Calculated properties

free-standing α-Al2O3(0001) slab (corundum, R-3c) with 7 cation layers, hkl referred to a 4.8×4.8×13.0 Å cell, p(2×2) surface cell, clean surfaces, 2 Mg substituting Al and 1 O vacancy per 78 Å², dopants in cation layer 2 by PBEsol on r²SCAN+rVV10 geometries (remark: not checked against measurements) -> solution energy (taking up rock-salt MgO and giving off corundum) 1.474 eV per Mg, vacuum-level step change ΔΔE_vac (doped minus undoped, dopant side minus opposite side) -0.10 eV